Calculated properties

crystal; case; functional; remark; result
α-cristobalite SiO2(101) with 4.9 single silanols per nm²; "reaction O-SiH3* + H2O + H2O → O-SiH2(OH)* + H2 + H2O (co-reactant's ligand exchange; following O-H* + SiH3(NiPr2) → O-SiH3* + HNiPr2; the grafted Si is bonded to one O of the surface), 1.63 nm² cell"; rev-vdW-DF2//r2SCAN+rVV10; not checked against measurements; "binding energy of both co-adsorbed molecules before reaction, negative if bound -1.31 eV; ΔE_rxn from the separated reactants to the separated products -0.97 eV; E(separated products, best site found) − E(separated reactants) -1.34 eV; product-complex energy relative to the separated reactants (products adsorbed, not yet desorbed) -1.68 eV; ΔE_des for release of both gas-phase products 0.70 eV"
InGaZnO4 glass; reaction Zn-O + H2O → Zn-OH + H-O of one molecule with one Zn-O bond, at one 2.06 Å bond picked as typical, with the attacked Zn bonded to 5 O, and the leaving O to 1 Ga, 1 Zn and 2 In at angles of 95°, 104° and 125° to the bond, in the product; r2SCAN+rVV10; "a learned potential made the glass; other bonds change too; the molecule falls apart with no barrier"; "distance of the departing oxygen atom from the attacked zinc atom 3.17 Å; distance between the attacked Zn and the O of the molecule 1.95 Å; distance d(O–H) between the molecule's O and the H being transferred 1.47 Å; interatomic distance between the departing O and the migrating H 1.02 Å"